First-principles data

Formula	System	Theory	Remark	Infrared intensity gained (per cell, as that of one line of the same height) [km/mol]
low-cristobalite SiO2(101) (single-silanol coverage: 4.9 nm⁻²)	gain peak (mostly the O-H stretch of hydrogen-bonded OH bonded to Si; the higher in wavenumber of 2 such) in the infrared difference spectrum (after less before, reacting groups only, field normal to the surface, 20 cm-1 line width) of the step O-H* + Hf(MeCp)2Me(OMe) → O-Hf(MeCp)2(OMe)* + CH4, 1.6 nm² cell	r2SCAN+rVV10	not checked against measurements; the product may have lower forms	310
H–Si(100)(2×1) with one Si–H bond per dimer atom	gain peak (mostly the antisymmetric C-H stretch of CH3 bonded to Si) in the infrared difference spectrum (after less before, reacting groups only, field normal to the surface, 20 cm-1 line width) of the step Si-H* + SiMe3(NMe2) → Si-SiMe3* + HNMe2, 1.2 nm² cell	r2SCAN+rVV10	not checked against measurements; this method's intensities are noisy on Si and Ge, and weak ones by twofold or more; the product may have lower forms	13